Computed values

According to HSE06, HfNi<sub>2</sub>Si<sub>2</sub> (I4/mmm, tetragonal) (ε_[001] = -2%, uniaxial) has a mean atomic volume of 13.3 Å^3/atom.

At the GW (G0W0 from r2SCAN) level, kawazulite (Bi<sub>2</sub>Te<sub>2</sub>Se) (ε_[1-100] = +3%, uniaxial) shows a calculated minimum direct band gap of 0.488 eV. In experiments on Bi2Te2Se (R-3m), the band gap is 0.3 eV (n-type).

At the r2SCAN level, CsPdBr<sub>3</sub> (C2/m, monoclinic) shows a ΔH<sub>f</sub> of -1.20 eV atom⁻¹.

According to MACE-MPA-0+D3(BJ) (machine-learned potential), Sr<sub>2</sub>K<sub>3</sub>TlO<sub>4</sub> (Cm, monoclinic) has a B<sub>0</sub> of 30 GPa.

According to HSE06, ordered Si<sub>0.125</sub>Ge<sub>0.875</sub> (P-4m2, tetragonal) (under an applied pressure of 8 GPa) has a lattice parameter a of 3.887 Å, a cell length c of 10.95 Å, a D<sub>calc</sub> of 5.386 g/cm^3, a mean nearest-neighbour (NN) spacing of 2.372 Å, a shortest center-to-vertex distance in the Si coordination polyhedron of 2.351 Å and a longest Si–neighbour distance in the first coordination sphere of 2.351 Å.

At the LDA level, Au3Ag2In (P-6m2) shows an electronic DOS in a window of about ±0.2 eV centered on the Fermi energy of 0.285 states/eV per atom.

According to SOGGA, In2Ga3P4Sb (R3m) (+0.8% biaxial strain in the (0001) plane) has a mean atomic volume of 23.9 Å^3/atom.

At the rVV10 level, ZrP<sub>2</sub>O<sub>6</sub>F<sub>2</sub> (P-3m1, trigonal) (biaxially strained by +3% in the (0001) plane, cell otherwise fixed) shows a lowest optical-branch frequency at the BZ center (negative for an imaginary mode) of 71.07 cm⁻¹.